With DFT (PBEsol), we obtain for triclinic HgGaAlTe3Se in P1 (remark: doubtful) a direction-averaged optical dielectric constant of 10.18 and a directionally averaged long-wavelength refractive index of 3.191.